Q: What does r²SCAN on r²SCAN+rVV10 geometries give for an antipolar o-Hf₀.₅Zr₀.₅O₂ (010) film (Pbca, freestanding, 6 cation layers thick) (indexing cell 10.0 × 5.2 × 5.1 Å, alternate-plane Hf/Zr order, substitution per face: 2 NH for O per 51 Å²) (remark: not checked against measurements)?
A: The surface energy (mean of both faces, relative to the crystal and free NH3 and H2O at 0 K) is 2.4 J/m², the energy relative to the bulk monoclinic (P21/c) phase and free NH3 and H2O at 0 K is 680.8 meV per cation and the energy of the crystal that it was cut from relative to the bulk monoclinic (P21/c) phase is 40.9 meV per cation.